Calculated properties

According to r2SCAN+rVV10 shifted to the HSE06 gap, rhombohedral KLiCa$_2$Cl$_6$ in R3 has a zero-frequency electronic refractive index of 1.64, an ε$_{inf}$ of 2.69, a real part of the complex refractive index at 589 nm of 1.66, a long-wavelength Δn of 0.005, a birefringence (λ = 589 nm) of 0.005 and a reciprocal dispersive power of 47.
At the r2SCAN+U shifted to the HSE06 gap level, orthorhombic Rb$_3$NiO$_3$ in Cmcm shows a zero-frequency electronic refractive index of 1.77, an ε$_{inf}$ of 3.14, a real part of the complex refractive index at 589 nm of 1.86, a long-wavelength Δn of 0.291, a birefringence (λ = 589 nm) of 0.400 and a reciprocal dispersive power of 8.0.
According to r2SCAN+rVV10 shifted to the HSE06 gap, cubic Fr$_2$KTlCl$_6$ in Fm-3m has a zero-frequency electronic refractive index of 1.73, an ε$_{inf}$ of 2.99, a real part of the complex refractive index at 589 nm of 1.76, a reciprocal dispersive power of 28, an E$_{onset}$ (direct absorption, α = 1/μm) of 4.02 eV and a calculated E$_{onset}$ − E$_g$ of 0.29 eV.
According to r2SCAN+U shifted to the HSE06 gap, rhombohedral MgVO$_2$ in R-3m has a zero-frequency electronic refractive index of 2.00, an ε$_{inf}$ of 4.01, a real part of the complex refractive index at 589 nm of 2.05, a long-wavelength Δn of 0.119, a birefringence (λ = 589 nm) of 0.147 and a reciprocal dispersive power of 26.
According to r2SCAN shifted to the HSE06 gap, K2NiF4-type K$_2$ZnF$_4$ has a zero-frequency electronic refractive index of 1.43, an ε$_{inf}$ of 2.05, a real part of the complex refractive index at 589 nm of 1.44, a long-wavelength Δn of 0.000, a birefringence (λ = 589 nm) of 0.000 and a reciprocal dispersive power of 99.
At the r2SCAN+rVV10 shifted to the HSE06 gap level, rhombohedral SrS$_2$O$_6$ in R3 shows a zero-frequency electronic refractive index of 1.55, an ε$_{inf}$ of 2.39, a real part of the complex refractive index at 589 nm of 1.56, a long-wavelength Δn of 0.019, a birefringence (λ = 589 nm) of 0.016 and a reciprocal dispersive power of 57.
According to r2SCAN+rVV10 shifted to the HSE06 gap, tetragonal Ba$_3$TiS$_5$ in I4/mcm has a zero-frequency electronic refractive index of 2.38, an ε$_{inf}$ of 5.65, a real part of the complex refractive index at 589 nm of 2.58, a long-wavelength Δn of 0.045, a birefringence (λ = 589 nm) of 0.089 and an E$_{onset}$ (direct absorption, α = 1/μm) of 2.69 eV.
According to r2SCAN shifted to the HSE06 gap, NaIrF6 in C2/m has a zero-frequency electronic refractive index of 1.58, an ε$_{inf}$ of 2.49, a real part of the complex refractive index at 589 nm of 1.54, a long-wavelength Δn of 0.017, a birefringence (λ = 589 nm) of 0.208 and an E$_{onset}$ (direct absorption, α = 1/μm) of 2.00 eV.